compound & space group & system & method & remark & result \\
\hline
Ag$_5$CuSn$_2$ & Pmm2, no. 25 & -1.5% biaxial strain in the (001) plane & MACE-MPA-0 (machine-learned potential) & - & strain energy 2.118 meV/atom; mean biaxial stress (tension positive) -1.236 GPa \\
Si$_2$CN$_4$ & Aea2, no. 41 & -2.4% biaxial strain in the (001) plane & MACE-MPA-0+D3(BJ) (machine-learned potential) & - & strain energy 17.51 meV/atom; mean biaxial stress (tension positive) -7.286 GPa \\
HfSiC$_2$ & Cm, no. 8 & -3% biaxial strain in the (001) plane & PET-MAD-S 1.6 (machine-learned potential) & - & strain energy 31.40 meV/atom; mean biaxial stress (tension positive) -14.65 GPa \\
half-Heusler ScAuSn & - & +3% uniaxial strain along [001] & r²SCAN & - & strain energy 6.008 meV/atom; longitudinal stress in uniaxial tension (+) or compression (−) 2.824 GPa \\
ZrV$_4$N$_5$ & Immm, no. 71 & +2.4% uniaxial strain along [100] & r²SCAN & doubtful & strain energy 6.108 meV/atom \\
PtSSe & C2/m & -1.6% biaxial strain in the (001) plane & LDA & - & strain energy 6.556 meV/atom; mean biaxial stress (tension positive) -3.765 GPa \\
LiPb$_2$O$_6$I & Fm-3m, no. 225 & -1.5% biaxial strain in the (111) plane & PET-MAD-S 1.6 (machine-learned potential) & - & strain energy 3.914 meV/atom; mean biaxial stress (tension positive) -3.304 GPa \\
2H-ZnSe & - & +3% biaxial strain in the (0001) plane & PBEsol & - & strain energy 15.10 meV/atom; mean biaxial stress (tension positive) 3.558 GPa \\
ordered Sn$_{0.25}$Si$_{0.25}$Ge$_{0.5}$ & R3m, no. 160 & +1% biaxial strain in the (10-10) plane & PET-OMAD-S (machine-learned potential) & - & strain energy 1.697 meV/atom; mean biaxial stress (tension positive) 1.085 GPa \\
TaNbW2 & P2/m & -3% uniaxial strain along [010] & MACE-MPA-0 (machine-learned potential) & - & strain energy 11.59 meV/atom; longitudinal stress in uniaxial tension (+) or compression (−) -7.191 GPa \\
WZ AlAs & - & -3% biaxial strain in the (0001) plane & PBEsol & - & strain energy 21.98 meV/atom; mean biaxial stress (tension positive) -5.266 GPa \\
h-BN & - & -2.4% uniaxial strain along [0001], other dimensions held & rev-vdW-DF2 & - & strain energy 0.854 meV/atom; longitudinal stress in uniaxial tension (+) or compression (−) -1.003 GPa \\
Pb$_3$Cd$_3$S$_2$Se$_4$ & P4mm, no. 99 & +1.6% biaxial strain in the (110) plane, other dimensions held & PET-OMat-S (machine-learned potential) & - & strain energy 4.472 meV/atom; mean biaxial stress (tension positive) 1.609 GPa \\
SnSiGeO$_6$ & P1, no. 1 & +2.4% biaxial strain in the (010) plane, other dimensions held & PBEsol & - & strain energy 2.760 meV/atom; mean biaxial stress (tension positive) 1.621 GPa \\
Pt$_2$Ni$_2$Ga$_3$Al$_3$ & Pm, no. 6 & +1.5% biaxial strain in the (001) plane & SevenNet-l3i5 (machine-learned potential) & - & strain energy 3.725 meV/atom; mean biaxial stress (tension positive) 2.584 GPa \\
BaPbS$_2$ & R-3m, no. 166 & -3% uniaxial strain along [11-20], other dimensions held & PET-OMAD-S (machine-learned potential) & - & strain energy 6.950 meV/atom; longitudinal stress in uniaxial tension (+) or compression (−) -2.617 GPa \\